When CsMoReO7 (010) in Cmc2_1 is calculated with r2SCAN+U+rVV10, the surface energy γ is 0.23 J m⁻².
We ran DFT (r2SCAN) on Bi2TeO6 (101) in P2_12_12_1 and found that its surface energy γ is 0.54 J m⁻².
When the (10-10) surface of BaTm2O4 in P-6 is calculated with DFT (r2SCAN), the surface energy γ is 0.98 J m⁻².
We ran DFT (r2SCAN) on Cu2BeSiTe4 (110) in Pc and found that its surface energy γ is 0.29 J m⁻².